W2CoNi6 (C2/m, #12) by r2SCAN -> computed band gap with spin-orbit coupling 0.00 eV
Pb2Br3Cl (C2/m, #12) by r²SCAN+rVV10 -> electron density of states mass 1.1 m_e, effective density of conduction states at 300 K 2.8e+19 per cm³, distance to the next conduction band 0.18 eV, hole mass 3.5 m_e, hole density of states mass 8.3 m_e, effective density of valence states at 300 K 6e+20 per cm³
Ag3AsO4 (C2/c) by r2SCAN -> elastic constant (C11) 67.3 GPa, elastic constant (C12) 63.2 GPa, elastic constant (C13) 68.5 GPa, elastic constant (C22) 96.9 GPa, elastic constant (C23) 88.0 GPa, elastic constant (C33) 138 GPa
C11H15BO3 (P-1) by r²SCAN+rVV10 -> electron density of states mass 16 m_e, effective density of conduction states at 300 K 1.6e+21 per cm³, distance to the next conduction band 0.00 eV, hole mass 22 m_e, hole density of states mass 16 m_e, effective density of valence states at 300 K 1.7e+21 per cm³
CaTaSbO6 (P-31c), 121Sb Mössbauer spectrum by r2SCAN -> isomer shift against InSb (Sb) 8.16 mm/s, quadrupole coupling (Sb) -0.96 mm/s, field gradient Vzz (Sb) 2.20 ×10²¹ V/m², field gradient's asymmetry (Sb) 0.00
La2NiRhBi4 (P-4m2, #115) by r²SCAN+rVV10 -> volume 26.3 Å³ per atom
Ca5AgGa2 (I4/mcm, #140) by r2SCAN -> unscreened plasma energy of free electrons 2.34 eV, least unscreened plasma energy over polarisations 2.12 eV, lowest plasmon 10.46 eV, plasmonic quality −ε1/ε2 at 633 nm 0.74, sunlight absorbed by an opaque piece 35 %, daylight through a 10 nm film 38 %
ZrP2S8 (P-4n2, #118) by r²SCAN+rVV10 -> mean Bader basin volume (Zr) 12.2 Å³, mean Bader basin volume (P) 9.9 Å³, mean Bader basin volume (S) 30.2 Å³